Simulation summary

crystal  space group  case  functional  remark  result
intermetallic LaYZn2In2  P-3m1  (11-20) surface plane, film thickness 4.6 Å  r2SCAN meta-GGA  -  WF 3.78 eV
intermetallic CrCoPt2  I4/mmm  (100) surface plane, film thickness 3.7 Å  optPBE-vdW  not the ground state  mean density of states in a window of roughly ±0.2 eV centred on EF 1.867 states/eV per atom; degree of spin polarisation around EF -4.48 %; largest single-site spin moment (m_max) 3.135 μB